DFT results

Task: estimate the harmonic transition-state theory on r2SCAN+rVV10//rev-vdW-DF2 result for the reaction HCOOH* → CHOH* + O* on Rh(211) precovered with 1.7 hfac per nm² (1.78 nm² cell, hfac: hexafluoroacetylacetonate) (remark: the same calculation in rev-vdW-DF2 missed its lab check on clean surfaces' barriers; the search may have missed a lower arrangement of the layer; any barrier to entering the layer is left out; the slab's lower magnetic state isn't used).
Answer: log10 of the reactive sticking coefficient at 300 °C, neglecting site blocking by the layer -3.3

Q: What does harmonic transition-state theory on rev-vdW-DF2 give for Si2H6* dissociation into SiH3SiH2* and H* on the Si-terminated (112) surface of tetragonal MoSi2 with 7.3 preadsorbed O atoms per nm² (surface cell area 1.24 nm²) (remark: this method missed its lab check on clean surfaces' barriers; the layer has a lower arrangement that the search missed; the surface itself rearranges; counts from the reactant's rearranged layer; may include a further rebuilding of the surface; a lower path may have been missed; any barrier to entering the layer is left out)?
A: The log10 of the reactive sticking coefficient at 300 °C, neglecting site blocking by the layer is -2.0.

Q: What does harmonic transition-state theory on r2SCAN+rVV10//rev-vdW-DF2 give for the reaction Ir(EtCp)(cod)* → Ir(cyclo[CCH2CH2CHCHCH2CH2CH])(EtCp)* + H* on Ir(111) precovered with 1.2 (EtCp) per nm² (1.61 nm² cell, cod: 1,5-cyclooctadiene) (remark: the same calculation in rev-vdW-DF2 missed its lab check on clean surfaces' barriers; any barrier to entering the layer is left out; may be too fast, as any rise to the separated fragments isn't counted)?
A: The log10 of the reactive sticking coefficient at 300 °C, neglecting site blocking by the layer is 0.0.

Q: What does harmonic transition-state theory on r2SCAN+rVV10//rev-vdW-DF2 give for the reaction Ru(tmm)(CO)3* → Ru(CH2C(CH)CH2)(CO)3* + H* on Al-terminated RuAl(100) precovered with 1.9 tmm per nm² (1.61 nm² cell, tmm: trimethylenemethane) (remark: the same calculation in rev-vdW-DF2 missed its lab check on clean surfaces' barriers; any barrier to entering the layer is left out; may be too fast, as any rise to the separated fragments isn't counted)?
A: The log10 of the reactive sticking coefficient at 300 °C, neglecting site blocking by the layer is -1.3.

Task: estimate the harmonic transition-state theory on RPBE//rev-vdW-DF2 result for the reaction Ru(cymene)(tmm)* → Ru(CH2C(CH)CH2)(cymene)* + H* on Ru(0001) precovered with 10.1 H per nm² (1.59 nm² cell, cymene: p-cymene, tmm: trimethylenemethane) (remark: the search may have missed a lower arrangement of the layer; any barrier to entering the layer is left out; may be too fast, as any rise to the separated fragments isn't counted).
Answer: log10 of the reactive sticking coefficient at 300 °C, neglecting site blocking by the layer -18.7

Q: What does harmonic transition-state theory on RPBE//rev-vdW-DF2 give for the reaction SiH4* → SiH3* + H* on Mo(110) precovered with 6.2 Br per nm² (1.12 nm² cell)?
A: The log10 of the reactive sticking coefficient at 300 °C, neglecting site blocking by the layer is -0.8.

Task: estimate the harmonic transition-state theory on RPBE//rev-vdW-DF2 result for the reaction Ni(CH2CHCH2)(Cp)* → Ni(CH2CHCH)(Cp)* + H* on Al/Ni-terminated NiAl(110) precovered with 2.1 CH2CHCH2 per nm² (surface cell area 0.94 nm²) (remark: may be too fast, as any rise to the separated fragments isn't counted).
Answer: log10 of the reactive sticking coefficient at 300 °C, neglecting site blocking by the layer -20.8

Q: What does harmonic transition-state theory on r2SCAN+rVV10//rev-vdW-DF2 give for the reaction CH3Cl* → CH3* + Cl* on Sc/Si-terminated ScSi(010) (axes c < a < b) (remark: the same calculation in rev-vdW-DF2 missed its lab check on barriers)?
A: The log10 of the reaction probability per gas-surface collision at 300 °C is 0.0.

Q: What does harmonic transition-state theory on RPBE//rev-vdW-DF2 give for the surface reaction AlCl3(a) → AlCl2(a) + Cl(a) on the Al termination of θ-CuAl2(001) in the presence of preadsorbed Cu (21.9 atoms per nm²) (surface cell area 1.46 nm²) (remark: the layer has a lower arrangement that the search missed; the barrier may be too high, as the path starts above the reactants' lowest state; the saddle has no imaginary mode on a rigid slab; the surface itself rearranges; counts from the reactant's rearranged layer; the top may be too high, as its layer is in a higher form than the reactant's; the layer is metastable; the saddle is mainly another motion than the bond's breaking; may be too fast, as any rise to the separated fragments isn't counted)?
A: The log10 of the reaction probability per gas-surface collision at 300 °C is -4.3.

Q: What does harmonic transition-state theory on r2SCAN+rVV10//rev-vdW-DF2 give for the reaction Ti(N(CH3)2)4* → Ti(N(CH3)2)3* + N(CH3)2* on Si-terminated C54-TiSi2(111) precovered with 8.8 Cl per nm² (1.82 nm² cell) (remark: the same calculation in rev-vdW-DF2 missed its lab check on clean surfaces' barriers; the surface itself rearranges; the layer rearranges into a higher form than its reference, and a lower one may exist; may include a further rebuilding of the surface; any barrier to entering the layer is left out; only an estimate, as no saddle converged; may be too fast, as any rise to the separated fragments isn't counted)?
A: The log10 of the reactive sticking coefficient at 300 °C, neglecting site blocking by the layer is -6.2.

Task: estimate the harmonic transition-state theory on rev-vdW-DF2 result for the reaction Rh(acac)3* → Rh(acac)2* + acac* on Si-terminated MnP-type RhSi(011) (axes b < a < c) precovered with 2.5 N(CH3)2 per nm² (1.58 nm² cell, acac: acetylacetonate) (remark: this method missed its lab check on clean surfaces' barriers; a lower path may have been missed; any barrier to entering the layer is left out; may be too fast, as any rise to the separated fragments isn't counted).
Answer: log10 of the reactive sticking coefficient at 300 °C, neglecting site blocking by the layer -9.6

Q: What does harmonic transition-state theory on rev-vdW-DF2 give for the reaction SiH2Cl2* → SiH2Cl* + Cl* on Co/Si-terminated CoSi(100) precovered with 20.5 Co per nm² (1.17 nm² cell) (remark: this method missed its lab check on clean surfaces' barriers; the saddle is mainly another motion than the bond's breaking; further bonds break past the saddle)?
A: The log10 of the reaction probability per gas-surface collision at 300 °C is 0.0.

Q: What does harmonic transition-state theory on RPBE//rev-vdW-DF2 give for the reaction NbCp(CO)4* → Nb(cyclo[CCHCHCHCH])(CO)4* + H* on Si-terminated NbSi2(10-12) precovered with 15.6 Nb per nm² (surface cell area 2.05 nm²) (remark: the barrier may be too high, as the path starts above the reactants' lowest state; may be too fast, as any rise to the separated fragments isn't counted)?
A: The log10 of the reaction probability per gas-surface collision at 300 °C is 0.0.